Computed values

| compound | space group | system | theory | remark | result |
|---|---|---|---|---|---|
| single V atom on free-standing ML 1H-TaS<sub>2</sub> with one empty S column | - | at the saddle point for penetration through the sheet | rev-vdW-DF2 | - | deformation energy of the sheet 1.97 eV |
| gaseous SiOF(OH) | - | name: fluoro(hydroxo)oxosilicon | ωB97M-V//ωB97X-D3(BJ) | - | O 2p share of the orbital emptied by vertical ionization 90 %; Si 3p share of the orbital emptied by vertical ionization 6 %; root-mean-square radius of the orbital emptied by vertical ionization 1.1 Å |
| a stack of MoS2, MoS2 and WS2 (bottom to top) in AbA CaC AcA stacking | - | sites lettered from the bottom, anions in capitals, strained to a common lattice | optB86b-vdW | not checked against measurements | valence band maximum relative to the vacuum above -5.499 eV; conduction band minimum relative to the vacuum above -4.375 eV |
| polar o-ZrO<sub>2</sub> with 6.25% of the cations replaced by Sr and 3.12% of the O sites left vacant as compensation | - | ε<sub>biax</sub> = -2%, (111) film, one Zr<sub>30</sub>Sr<sub>2</sub>O<sub>62</sub> SQS, monodomain, axes: 1 long, 3 along P (P = 0 in fluorite) | PBEsol | not checked against measurements | elastic constant C44 69 GPa; elastic constant C55 65 GPa; elastic constant C66 83 GPa |
| CCHCHCHCC surface species on C54-TiSi<sub>2</sub>(131) with Si and Ti in the outermost layer (axis lengths a < b < c) | - | - | optB88-vdW//rev-vdW-DF2 | the same calculation in rev-vdW-DF2 missed its lab check | formation energy (against CH4(g) and H2(g)) 6.45 eV |
| cleavage of Al(C<sub>2</sub>H<sub>5</sub>)<sub>3</sub>F* into Al(C<sub>2</sub>H<sub>5</sub>)<sub>2</sub>F* and C<sub>2</sub>H<sub>5</sub>* on γ-TiAl(110) terminated by Al | - | - | r²SCAN+rVV10//rev-vdW-DF2 | the same calculation in rev-vdW-DF2 missed its lab check; the slab's lower magnetic state isn't used | activation barrier from the adsorbed reactant 0.69 eV |
| RuAl | No. 221 | silver-for-ruthenium substitution (AgRu) | PBEsol + defect scattering theory | not checked against measurements | residual resistivity in the dilute limit 3.42 μΩ cm per at.% |
| gas-phase reaction AsH2(NiPr2) → AsH3 + iPrN=CMe2 | - | - | ωB97M(2)//PBE0-D3(BJ) | not checked against measurements | activation enthalpy at 298 K (one step) 255.5 kJ/mol |
| elementary step SiH<sub>4</sub>* → SiH<sub>3</sub>* + H* on Cl-covered Rh(111) with 7.0 preadsorbed Cl atoms per nm² | - | surface cell area 1.01 nm² | r²SCAN+rVV10//rev-vdW-DF2 | the same calculation in rev-vdW-DF2 missed its lab check on clean surfaces' barriers; an adsorbed state may be short-lived; it may split as it lands; the slab's lower magnetic state isn't used | activation barrier from the adsorbed reactant 0.04 eV |
| bare CoSi2(111), ending in a Si-Co-Si trilayer | - | surface Si atom (bonded to 3 Co and 3 Si, and to O of the adsorbate; level with the adsorbate-free surface's top heavy atom) beside reacted H2O2 (split into OH (on Si) and OH (on Co and Si)), coverage 0.91 per nm² | r²SCAN on r²SCAN+rVV10 geometries | other products may be lower | Bader charge of Si (ground state) 1.17 e; Bader charge of Si (with the core hole, counting its charge) 0.37 e |
| clean Si(001)-(2×1) | - | reaction SnCl2(g) → SnCl2* (addition to dangling bonds; the Sn atom bridges the two sites) at neighbouring atoms of two dimers in one row (bare Ge and bare Ge), 2.36 nm² surface cell | HSE06-D3(BJ)//r²SCAN+rVV10 | r2SCAN+rVV10 missed its lab check on barriers; a lower path may exist; other bonds change too; the saddle covers only part of the step; the saddle may be that of another motion | activation barrier (from the adsorbed state) 0.07 eV; transition-state energy (relative to the separated reactants) -2.50 eV |
| wurtzite GaN with Sc on 41.7% of the cation sites | - | (0001) film at 0% biaxial strain, one quasi-random Ga28Sc20N48 cell, single domain | r²SCAN+rVV10 | not checked against measurements | piezoelectric constant e33 1.99 C/m²; piezoelectric constant e31 -0.58 C/m²; piezoelectric constant e15 -0.24 C/m²; piezoelectric constant e31,f of a clamped film -1.86 C/m² |
| gaseous SnH2(C2H4) | - | name: (ethylene)dihydridotin | ωB97M-V//ωB97X-D3(BJ) | - | change in the cation's energy on relaxing from the neutral's geometry -0.47 eV |
| 4H-SiC | P63mc | interstitial N next to interstitial N, 4H polytype, charge +1, spin 1/2, about C1 symmetry, nucleus: Si with 4 C at 1.85 to 1.90 Å, 2.77 Å from the atom with the most spin | HSE06 | this charge is never the stable one | net spin on the atom (in its Voronoi cell) 0.064 electrons; net s spin on the atom (in its PAW sphere) 0.011 electrons; net p spin on the atom (in its PAW sphere) 0.040 electrons; net d spin on the atom (in its PAW sphere) 0.008 electrons |
| the gas-phase reaction GeCl3(NiPr2) → GeHCl3 + iPrN=CMe2 | - | - | ωB97M-V//PBE0-D3(BJ) | not checked against measurements | reaction enthalpy at 298 K 90.5 kJ/mol; Gibbs energy of reaction at 298 K and 1 bar 34 kJ/mol; Gibbs energy of reaction at 500 K and 1 bar -6 kJ/mol; Gibbs energy of reaction at 700 K and 1 bar -45 kJ/mol |
| pristine anatase TiO<sub>2</sub>(101) | - | ordered monolayer of the sulfonic acid C18H38O3S (R-SO3H → RSO3* + H*, R = octadecyl, H* on a surface anion) | BEEF-vdW on rev-vdW-DF2 geometries | this kind of calculation missed its lab check | packing density with the lowest energy per molecule (out of 2.58, 3.45 and 5.17) 2.58 molecules/nm² |
| regular In-O bonding site near the all-amorphous interface of Al<sub>2</sub>O<sub>3</sub> on In<sub>3</sub>GaZn<sub>2</sub>O<sub>8</sub> | - | 3.3 Å into the amorphous In3GaZn2O8 from interface 2, total charge 0, reaction: among the atoms of In-O + HF, a step that breaks Zn-O and O-H and forms Zn-O, Zn-O and O-H | RPBE | one path at one site in one model; a more direct path may be much lower; not checked against measurements | forward barrier 1.08 eV; reverse barrier 1.24 eV |
| reaction ReO<sub>3</sub>(NH<sub>2</sub>)(g) → ReO<sub>2</sub>(NH<sub>2</sub>)(g) + O(g) | - | - | CCSD(T)//ωB97X-D3(BJ) | not checked against measurements; some of this molecule's thresholds have a large triples correction | bond dissociation energy at 0 K 5.78 eV |
| InGaZnO<sub>4</sub> in the amorphous phase | - | Zn atom (bonded to 3 O and 1 H; to 4 O without the defect; 1.88 Å from the defect) at an O vacancy holding one H (charge +1; as H on metal; the missing O was bonded to 1 In and 3 Zn; nearest metals Zn at 1.9 Å, Zn at 2.0 Å, In at 2.0 Å, Zn at 2.8 Å and Zn at 3.3 Å) | HSE06 on r²SCAN geometries | such values missed their lab check; a learned potential made the glass; includes a lasting rearrangement of the glass | quadrupole coupling C_Q of ⁶⁷Zn -23.7 MHz |
| the gas-phase oxidative addition Ru(CO)4 + CH3CH2I → Ru(C2H5)I(CO)4 | - | - | transition-state theory with Eckart tunneling on ωB97M-V//ωB97X-D3(BJ) | this method missed its lab check on rates; may be far slower at low pressure; backside and radical paths weren't searched | log10 of the reaction probability per collision (100 °C, high-pressure limit) -14.4; log10 of the reaction probability per collision (200 °C, high-pressure limit) -12.6; log10 of the reaction probability per collision (300 °C, high-pressure limit) -11.5; log10 of the reaction probability per collision (400 °C, high-pressure limit) -10.6 |
| amorphous In-Ga-Zn oxide (In:Ga:Zn = 1:3:6) | - | O atom (neighbours Ga at 1.78 Å (which has 3 O), Ga at 1.85 Å (4 O), Zn at 2.10 Å (5 O); 3.04 Å from the defect) at an O vacancy (charge +1; the missing O was bonded to 1 Ga and 3 Zn; nearest metals Ga at 1.8 Å, Zn at 1.9 Å, Zn at 2.1 Å, Zn at 2.6 Å and Ga at 3.1 Å) | HSE06 on r²SCAN geometries | a learned potential made the glass; this form is never the stable one in HSE06 | net s spin on the atom (in its PAW sphere) 0.003 electrons; net p spin on the atom (in its PAW sphere) 0.046 electrons |
| In<sub>2</sub>S<sub>3</sub> monolayer (α-In<sub>2</sub>Se<sub>3</sub> prototype) | - | -1% in-plane biaxial strain, relaxed starting from a polar phase, metal coordination number 4 in the lower sublayer and 6 in the upper | LDA | not checked against measurements; another form is lower than the polar one | lattice constant 3.787 Å; thickness between its outer atomic planes 6.37 Å; height of the middle anion above the metals' mean 0.383 Å; out-of-plane 2D polarization (positive upward) -13.67 pC/m; electrostatic potential step (vacuum above minus below) -1.544 V; mean in-plane 2D stress (positive if tensile) -1.20 N/m |
| the gas-phase reaction Zr(NMe2)(OMe)3 → Zr(OMe)3 + NMe2 | - | - | PBE0-D3(BJ) | not checked against measurements | bond dissociation enthalpy at 298 K 338.9 kJ/mol; reaction entropy at 298 K and 1 bar 186 J/(mol K) |
| hydroxylated α-Al2O3(0001), with 15.3 bridging OH per nm² | - | band of the antisymmetric Hf-Cl stretch of Cl bonded to Hf (one mode per cell) at the reacting site after the step O-H* + HfCl4 → O-HfCl3* + HCl, 1.4 nm² cell | rev-vdW-DF2 | the product may have lower forms | mean length of the stretching bonds 2.415 Å |